[LDA] ordered CdSe0.5S0.5 in P-4m2: cell volume per atom = 25 Å³/atom
[r2SCAN] Hf2CoNi3Si4 in C222: cell volume per atom = 13 Å³/atom
[rev-vdW-DF2] Pb8TeSSe6 in P2/m (remark: doubtful: the gap is so narrow that the bands may be inverted): directional harmonic mean hole mass ⟨1/mh*⟩⁻¹ = 0.119 m₀
[r2SCAN] Ca4PSbO in I4mm: electron effective mass m* = 0.27 m₀
[PBE] 9R-zinc sulfide(11-20), 5.6 Å thick film: electron affinity χ = 3.3 eV; vs measured: ZnS (phase not stated): electron affinity 3.9 eV (300 K)
[PBE] ordered W0.5Mo0.5N in P3m1, neutral N vacancy (site 3 of 4), 32 atoms per supercell: average DOS within approximately ±0.4 eV of the Fermi level = 0.373 states/eV per atom
[HSE06@PBE] PbCdSSe(10-10) in P63mc, 3.6 Å thick film: VBM depth below vacuum = 5.6 eV
[LDA] Ga2AlP3(010) in Imm2, 11.7 Å thick film: electron affinity χ = 4.5 eV
[PBE+D3(BJ)] InS (indium monosulfide) in R3m: lattice parameter along the a axis = 3.880 Å, lattice parameter c = 24.11 Å
[PBEsol] InAlNSb in R3m, neutral Sb vacancy, vs. pure elements, 28 atoms/cell: formation energy = 0.3 eV
[PBE] IrSi (iridium monosilicide), slab model of the (100) surface, thickness ~8 Å, Al replacing the outermost Si atoms: average DOS within approximately ±0.2 eV of the Fermi level = 0.601 states/eV per atom
[PET-MAD-S 1.6 (machine-learned potential)] vacancy-ordered double perovskite Rb2WCl6 in Fm-3m, neutral Rb interstitial, 36-atom cell, from the pure elements: formation energy = 0.0 eV
[PBEsol] B2 MnRh(110), 6.3 Å thick film: specific surface energy = 2.2 J/m2
[PBE] AlSb in F-43m, (110) surface, 8.7 Å film (remark: doubtful: it includes the strain energy of another functional's geometry): specific surface energy = 0.5 J/m2
[PBE] chalcopyrite zinc germanium phosphide: elastic stiffness coefficient c44 = 61.38 GPa
[vdW-DF2] KCaCO3F in P-6m2, (11-20) surface, 12.9 Å film (remark: doubtful: it includes the strain energy of another functional's geometry): specific surface energy = 0.6 J/m2
[PET-OMAD-S+D3(BJ) (machine-learned potential)] BaAg2O2 in I41/amd, neutral Ba vacancy, vs. pure elements, 30 atoms/cell: formation energy = 6.8 eV
[r²SCAN+D3(BJ)] perovskite potassium zinc fluoride in Pm-3m: static dielectric constant κ = 8; vs measured: static permittivity 8.85
[HSE06@PBE] Mo2S3Se in Cm, sheet, 4 layers (remark: doubtful): electron affinity χ = 5.0 eV
[LDA] ScSiGeNbO8 in I-4m2: calculated band gap Eg = 3.3 eV
[vdW-DF-cx] InSe (indium monoselenide), nanosheet: electron affinity χ = 3.6 eV
[r2SCAN] CdGeBr2Cl4, nanosheet: VBM depth below vacuum = 7.7 eV
[SevenNet-0 (machine-learned potential)] Na3AgIn2 in Fd-3m, neutral antisite Na on the In sublattice, vs. pure elements, 24 atoms/cell: formation energy = 0.5 eV
[PBE] ordered Mg0.5Zn0.5Al2O4 in F-43m, neutral O vacancy (next to 3 Al and 1 Zn), 28 atoms per supercell: mean radial shift ⟨Δr⟩ of the defect's first neighbours (negative if inward) = -0.090 Å, maximum change in position of a host atom = 0.481 Å
[r2SCAN] Bi3Se4, Cl substituting for Se (6-fold site) in a sheet, 1 in 16: work function φ = 4.7 eV
[MACE-MPA-0 (machine-learned potential)] Ba3Zn3P2TeO14 in P321: ΔEf = -2.4 eV per atom
[SevenNet-l3i5 (machine-learned potential)] GaAlNP(11-20) in P3m1, 8.6 Å thick film: specific surface energy = 0.2 J/m2
[HSE03] 2H-SnS2 in P-3m1, sheet, 4 layers: calculated Eg^dir = 2.325 eV; vs measured: bulk SnS2 (CdI2 type (C6), P-3m1): smallest direct gap 2.88 eV (direct transition, optical absorption)
[LDA] NbWTe4 in Pmn21, nanosheet, 1-layer: energy of cleavage = 0.4 J/m2
[LDA (VWN)] MoN in P63/mmc: average DOS within approximately ±0.4 eV of the Fermi level = 0.404 states/eV per atom
[r2SCAN] AuCuSb(010) in Pmm2, 10.5 Å thick film (remark: doubtful: it includes the strain energy of another functional's geometry): specific surface energy = 0.6 J/m2
[PBEsol] ZnSiN2 (zinc silicon nitride) in R3m, neutral N vacancy (next to 1 Si), 28 atoms per supercell: net spin magnetization integrated over the cell = 0.999 Bohr magnetons, maximum local spin moment = 0.141 Bohr magnetons